ThRu2P2 (Pnma) by r2SCAN -> atomic volume 17.6 Å³ per atom
ordered Cs0.5Na0.5Ca3SiAs (P2/m) by r2SCAN -> atomic volume 33.4 Å³ per atom
Pd3As2P4 (Pbca), (100) surface by r2SCAN (remark: on (100), next to As) -> r2SCAN final-state (FS) energy of H2S split into neighbouring adsorbates -1.39 eV
WC-type chromium monocarbide by r2SCAN -> calculated bandgap 0.00 eV
SrCr3O4 (Pm-3n) by r2SCAN -> mean specific surface energy of the Wulff polyhedron 1.26 J/m², area fraction of the dominant facet family in the Wulff shape 73 %, ECS flatness 1, particle elongation (Gibbs–Wulff construction) 1, Wulff crystal sphericity 0.96, energy of formation of a 5 nm nanocrystal -2.077 eV/atom
Ba2Nb4O7 (I4/mmm) by r2SCAN -> magnetic moment 0.00 Bohr magnetons per atom
N2TeZr2 (P63/mmc) by r2SCAN+rVV10 -> atomic volume 16.6 Å³ per atom
niobium vanadium oxide NbV3O10 (P-4m2) by the RPA on parting layers (on PBEsol's orbitals, with r2SCAN+rVV10's spacing and relaxation) -> RPA exfoliation energy 19.9 meV/Å^2
lutetium zirconium telluride Lu14ZrTe18 (P1) by r2SCAN+rVV10 -> magnetic moment 0.00 Bohr magnetons per atom
copper peroxide (Pbca) by HSE06 -> calculated minimum direct band gap 2.90 eV, theoretical density 5.25 g/cc, energy above the convex hull of competing phases 203 meV/atom
cadmium silicon arsenide (Pna21) by r2SCAN -> elastic shear modulus 34 GPa, Young modulus 88 GPa
CaLu2S5SeZr (Cm) by r2SCAN+rVV10 -> ΔEf -2.17 eV/atom